ωB97M-V/SMD//B3LYP-D4 predicts that TS3 (In(OH)2(H2O)-AsH2 + HCl, In–As cleavage path, InAs cluster model, aq.) (3 further explicit waters, etchant at 1 mol/L, its parts already together, a path on which the metal first binds the new group; at this point: In-As breaks) has a WBI of the In–As bond to the leaving group of 0.12 and a q_IAO(leaving As) of 0.14 e.